First-principles data

ωB97M(2)//PBE0-D3(BJ) gives the gas-phase reaction Sn(NEtMe)4 + H2S → Sn(NEtMe)3(SH) + HNEtMe (remark: not checked against measurements; the reactants first form a complex; the barrier from the reactants' complex may be much higher) an activation enthalpy at 298 K (one step, from separated reactants) of -4.0 kJ/mol. PBE0-D3(BJ)//ωB97M-V predicts that the gas-phase reaction Ta(OtBu)5 → Ta(OH)(OtBu)4 + Me2C=CH2 (remark: not checked against measurements) has an activation enthalpy at 298 K (one step) of 198.9 kJ/mol. ωB97M-V//PBE0-D3(BJ) gives the gas-phase reaction AlH3 + H2O → AlH2(OH) + H2 (remark: not checked against measurements; the reactants first form a complex; the barrier from the reactants' complex may be much higher) an activation enthalpy at 298 K (one step, from separated reactants) of -22.5 kJ/mol, a Gibbs energy of activation at 298 K and 1 bar (one step, from separated reactants) of 16 kJ/mol, a Gibbs energy of activation at 500 K and 1 bar (one step, from separated reactants) of 43 kJ/mol and a Gibbs energy of activation at 700 K and 1 bar (one step, from separated reactants) of 69 kJ/mol. CCSD(T)//PBE0-D3(BJ) predicts that the gas-phase reaction Zr(NiPr2)(OMe)3 → ZrH(OMe)3 + iPrN=CMe2 (remark: not checked against measurements; the saddle lies below the separated products) has an activation enthalpy at 298 K (one step) of 154.8 kJ/mol. PBE0-D3(BJ)//ωB97X-D3(BJ) gives the gas-phase oxidative addition Mo(CH2CHCH2)Cp(CO) + HCl → MoH(CH2CHCH2)CpCl(CO) (remark: the same calculation in ωB97M-V missed its lab check on activation energies; part of the path wasn't followed, so the barrier may be higher) an activation enthalpy at 298 K (from separated reactants, singlet path) of -49.5 kJ/mol. optB88-vdW//PBE0-D3(BJ) predicts that the gas-phase reaction AlH2Br → AlBr + H2 (remark: the same calculation in ωB97M-V missed its lab check on main-group barriers) has an activation enthalpy at 298 K (one step) of 281.1 kJ/mol. ωB97M-V//PBE0-D3(BJ) gives the gas-phase reaction InCl2(OEt) → InCl2(OH) + C2H4 (remark: not checked against measurements) an activation enthalpy at 298 K (one step) of 252.8 kJ/mol, a Gibbs energy of activation at 298 K and 1 bar (one step) of 252 kJ/mol, a Gibbs energy of activation at 500 K and 1 bar (one step) of 251 kJ/mol and a Gibbs energy of activation at 700 K and 1 bar (one step) of 250 kJ/mol. PW6B95-D3(BJ)//ωB97X-D3(BJ) gives the addition reaction Ta((CH$_3$)$_3$CN)(N(CH$_3$)$_2$)3(g) + CH$_3$OH(g) → Ta((CH$_3$)$_3$CNH)(N(CH$_3$)$_2$)3(CH$_3$O)(g) (remark: not checked against measurements) an activation enthalpy at 298 K (from separated reactants, singlet path) of 8.3 kJ/mol. r2SCAN-D4//ωB97X-D3(BJ) predicts that the gas-phase silylation Mo(CH2CHCH2)Cp(CO)2 + SiH4 → Mo(CH2CHCH2)(SiH3)(CO)2 + CpH (remark: not checked against measurements; the saddle lies below the separated products) has an activation enthalpy at 298 K (from separated reactants, singlet path) of 220.5 kJ/mol. CCSD(T)//PBE0-D3(BJ) predicts that the gas-phase reaction GeCl3(OEt) → GeHCl3 + MeCHO (remark: not checked against measurements) has an activation enthalpy at 298 K (one step) of 286.7 kJ/mol. PBE0-D3(BJ) gives the gas-phase reaction LaH3 + NH3 → LaH2(NH2) + H2 (remark: not checked against measurements; the reactants first form a complex; the barrier from the reactants' complex may be much higher) an activation enthalpy at 298 K (one step, from separated reactants) of -70.9 kJ/mol and an activation entropy at 298 K and 1 bar (one step, from separated reactants) of -136 J/(mol K). PBE0-D3(BJ)//ωB97X-D3(BJ) gives the gas-phase reaction Mo(cyclo[CH2CHCHCHCHCHCH])(CO)2 + HOSiH2OSiH2OH → MoH(cyclo[CH2CHCHCHCHCHCH])(OSiH2OSiH2OH)(CO)2 (second reactant: a molecular model of a pair of neighbouring silanols; surface modeled: silica) (remark: not checked against measurements; a proton relay through the neighboring OH wasn't searched, and can be far lower) an activation enthalpy at 298 K (from separated reactants, singlet path) of -17.8 kJ/mol. r2SCAN-D4//PBE0-D3(BJ) gives the gas-phase reaction MoCpEt(CO)3 + SiH4 → MoCpH(CO)3 + SiH3Et (remark: not checked against measurements; oxidative addition wasn't searched) an activation enthalpy at 298 K (one step, from separated reactants) of 258.5 kJ/mol. ωB97M-V//PBE0-D3(BJ) in PySCF gives the gas-phase reaction SnH3(NEt2) → SnH2 + HNEt2 (remark: not checked against measurements) an activation enthalpy at 298 K (one step) of 188.9 kJ/mol. ωB97M-V//PBE0-D3(BJ) gives the gas-phase reaction Zr(MeCp)(OiPr)3 → Zr(MeCp)(OH)(OiPr)2 + propene (remark: not checked against measurements) an activation enthalpy at 298 K (one step) of 264.2 kJ/mol, a Gibbs energy of activation at 298 K and 1 bar (one step) of 262 kJ/mol, a Gibbs energy of activation at 500 K and 1 bar (one step) of 261 kJ/mol and a Gibbs energy of activation at 700 K and 1 bar (one step) of 260 kJ/mol. ωB97M-V//ωB97X-D3(BJ) gives the gas-phase reaction Al(CH3CH(CH3)O)(CH3)2 + cyclo[CH2SiH2CH2SiH2] → Al(CH2SiH2CH2SiH2CH3)(CH3CH(CH3)O)(CH3) (second reactant: a molecular model of a carbosilane ring of two Si; surface modeled: a low-k organosilicate) (remark: not checked against measurements; another of the model's groups binds in the highest saddle, which may lie too low) an activation enthalpy at 298 K (from separated reactants, singlet path) of 90.3 kJ/mol. PBE0-D3(BJ) predicts that the gas-phase reaction SiHMe3 + HF → SiHMe2F + CH4 (remark: not checked against measurements; the barrier from the reactants' complex may be much higher) has an activation enthalpy at 298 K (one step, from separated reactants) of 139.7 kJ/mol and an activation entropy at 298 K and 1 bar (one step, from separated reactants) of -136 J/(mol K). ωB97M(2)//PBE0-D3(BJ) gives the gas-phase reaction GaH2(OiPr) → GaH2(OH) + propene (remark: not checked against measurements) an activation enthalpy at 298 K (one step) of 257.9 kJ/mol. rev-vdW-DF2//PBE0-D3(BJ) predicts that the gas-phase reaction CH3C(CH2)OH → CH2CCH2 + H2O (remark: the same calculation in ωB97M-V missed its lab check on main-group barriers) has an activation enthalpy at 298 K (one step) of 297.4 kJ/mol. r2SCAN-D4//ωB97X-D3(BJ) gives the gas-phase reaction TaI$_5$ + CH$_3$OH → Ta(CH$_3$O)I$_4$ + HI (remark: the same calculation in ωB97M-V missed its lab check on activation energies) an activation enthalpy at 298 K (from separated reactants, singlet path) of -13.5 kJ/mol. r2SCAN-D4//PBE0-D3(BJ) gives the gas-phase reaction Sn(NMe2)4 + NH3 → Sn(NH2)(NMe2)3 + HNMe2 (remark: not checked against measurements; the barrier from the reactants' complex may be much higher) an activation enthalpy at 298 K (one step, from separated reactants) of 17.5 kJ/mol. ωB97M-V//ωB97X-D3(BJ) predicts that the gas-phase protolysis Pt(MeCp)(CH3)3 + HN(CH3)2 → Pt(N(CH3)2)(MeCp)(CH3)2 + CH4 (remark: this method missed its lab check on activation energies) has an activation enthalpy at 298 K (from separated reactants, singlet path) of 187.3 kJ/mol. ωB97M-V//ωB97X-D3(BJ) predicts that the gas-phase abstraction Ir(acac)(cod) + H → Ir(cyclo[CH2CH2CHCHCH2CHCHCH])(acac) + H2 (acac: acetylacetonate, cod: 1,5-cyclooctadiene) (remark: this method missed its lab check on activation energies) has an activation enthalpy at 298 K (from separated reactants, doublet path) of 17.0 kJ/mol. PBE0-D3(BJ) gives the gas-phase reaction Hf(NMe2)4 + NH3 → Hf(NH2)(NMe2)3 + HNMe2 (remark: not checked against measurements; the saddle lies below the separated products; the barrier from the reactants' complex may be much higher) an activation enthalpy at 298 K (one step, from separated reactants) of 5.3 kJ/mol and an activation entropy at 298 K and 1 bar (one step, from separated reactants) of -176 J/(mol K).